| formula | space group | system | theory | remark | E_f [eV per atom] |
|---|---|---|---|---|---|
| Fe-Co-Ni compound Fe3Co3Ni4 | P3m1 | - | MACE-MPA-0 (machine-learned potential) | - | 0.03 |
| Ti-Ru compound Ti2Ru | P-3m1 | - | r2SCAN | - | -0.54 |
| lead cadmium telluride (PbCd2Te3) | C2/c | - | LDA | doubtful: it includes the strain energy of another functional's geometry | -0.26 |
| RhCo2Ni9 | P4/mmm | - | PBEsol | - | 0.02 |
| CdZn7O8 | P3m1 | - | r2SCAN | - | -1.58 |
| silver gold indium antimonide (AgAu2InSb2) | P-4m2 | - | PBEsol | - | -0.05 |
| Ta-Ga-Al compound Ta4Ga3Al | Pmm2 | - | MS-B86bl | - | -0.22 |
| strontium lanthanum ruthenium oxide (SrLa2RuO6) | R-3 | - | LAK | doubtful: it includes the strain energy of another functional's geometry | -2.91 |
| Au1 F6 P1 | C2/c | - | HSE06 | doubtful: it includes the strain energy of another functional's geometry | -2.15 |
| SrTiIrGa | F-43m | - | PBEsol | - | -0.14 |
| Pd-Au-Zn compound Pd3AuZn | C2/c | - | PET-OMat-S (machine-learned potential) | - | -0.29 |
| Ti-Co-Ga-Al compound Ti2Co4GaAl | P4/mmm | - | PBEsol | - | -0.52 |
| TaRh | Pnma | - | r2SCAN | - | -0.45 |
| copper scandium aluminum selenide (Cu3ScAl2Se6) | C2 | - | r2SCAN+D3(BJ)-ATM | - | -0.82 |
| Cs-Na-Bi compound CsNa2Bi | Pmmn | - | HSE06 | doubtful: it includes the strain energy of another functional's geometry | -0.45 |
| Mn-Ir compound MnIr2 | C2/m | - | r2SCAN | not the ground state; doubtful | 0.03 |
| MnCo | Pm-3m | - | PBEsol | - | 0.02 |
| platinum lead phosphide (Pt5PbP) | P4/mmm | - | r2SCAN+rVV10 | - | -0.27 |
| Cs2 Ge2 Se5 | P21/c | - | PBEsol | - | -0.70 |
| cobalt platinum germanide (Co6PtGe4) | P3m1 | - | HSE06 | doubtful | -0.14 |
| C6H14N4O4Te2 | P-1 | - | r2SCAN+D3(BJ)-ATM | - | -0.36 |
| Ag-Zn-Al compound Ag2Zn5Al | I4/mmm | started as I4mm | r2SCAN | - | 0.03 |
| magnesium cobalt manganese boride (MgCoMn2B) | P4/mmm | - | HSE06 | - | 0.03 |
| indium gallium arsenide (InGaAs2) | P3m1 | - | PBEsol | - | -0.22 |